According to ωB97M-V/SMD//B3LYP-D4 with no outer waters, [Zn(C2H6O7P2)(H2O)4] dissolved in water (octahedral, singlet, ligand bound by 2 phosphoryl O, protonated at alcohol O and phosphoryl O ×2; ligand, in any protonation state: 1-hydroxyethane-1,1-diphosphonate) has a Wiberg bond order from Zn to the ligand's phosphoryl O of 0.12, a lowest Zn–H2O bond order (Wiberg) of 0.10 and a maximum Zn–OH₂ Wiberg bond index of 0.11.